Within r2SCAN, hcp Ru (10-12)[1-210] symmetric tilt grain boundary containing Pd (most compressed Ru substitutional site, solute coverage 1/0.69 nm⁻²) (remark: this method missed its lab check) is found to have a segregation energy from a substitutional site in bulk Ru (negative if bound) of 0.01 eV.